Simulation summary

r2SCAN gives BaZn2Ga6 (#123) an electric field gradient Vzz at Ba of -0.83 ×10²¹ V/m², a Ba quadrupolar asymmetry parameter ηQ of 0.00, a Ba quadrupolar coupling constant CQ (absolute value) of 4.73 MHz, a highest Ba NQR frequency of 2.36 MHz, an electric field gradient Vzz at Zn of -3.73 ×10²¹ V/m² and a Zn quadrupolar asymmetry parameter ηQ of 0.00.
r2SCAN gives Cu5AgAu6 (#71) an electric field gradient Vzz at Ag of -2.37 ×10²¹ V/m² and an Ag quadrupolar asymmetry parameter ηQ of 0.11.